When KBrI₆ (space group R3̄m) is calculated with PBEsol, the bulk elastic modulus is 10 GPa.